DFT results

Crystal	Symmetry	Functional	Result
Cl<sub>4</sub>Fr<sub>2</sub>Te	I4/mmm, No. 139	r2SCAN+rVV10 shifted to the HSE06 gap	refractive index at 589 nm (across c) 1.98; refractive index at 589 nm (along c) 1.66
CaF<sub>6</sub>MnSr	P312, No. 149	r2SCAN+U shifted to the HSE06 gap	refractive index at long wavelengths 1.45; electronic permittivity 2.10; refractive index at 589 nm 1.46; birefringence at long wavelengths 0.027; birefringence at 589 nm 0.027; Abbe number 85
Pd5AuP	P4/mmm	DFT (r2SCAN)	bulk modulus 176 GPa
Ca<sub>5</sub>Sn<sub>4</sub>	C2/m, No. 12	DFT (r2SCAN)	shear modulus 25.7 GPa; Young's modulus 63.2 GPa; Poisson ratio 0.23; density 4.03 g/cm³; hydrostatic bulk modulus 38.8 GPa; universal anisotropy index 0.43
Ge<sub>2</sub>Hf<sub>2</sub>TaV	Immm, No. 71	DFT (r2SCAN)	bulk modulus 166 GPa
Pt5Ge2	C2/c	DFT (r2SCAN)	interband ε2 (0.5 eV) 79; interband ε2 (0.75 eV) 49; interband ε2 (1 eV) 41; interband ε2 (1.25 eV) 40; interband ε2 (1.5 eV) 37; interband ε2 (2 eV) 24
Cu<sub>2</sub>La<sub>2</sub>O<sub>6</sub>Sr	I4/mmm, No. 139	r2SCAN+U	field gradient Vzz (Sr) -6.42 ×10²¹ V/m²; field gradient's asymmetry (Sr) 0.00; quadrupole coupling size (Sr) 47.4 MHz; highest NQR line (Sr) 7.90 MHz; field gradient Vzz (La) -18.9 ×10²¹ V/m²; field gradient's asymmetry (La) 0.00
Ag<sub>2</sub>H<sub>12</sub>N<sub>4</sub>O<sub>4</sub>S	P-42<sub>1</sub>c, No. 114	hybrid DFT (HSE06)	theoretical least direct gap 4.24 eV; theoretical band gap with spin-orbit coupling 4.23 eV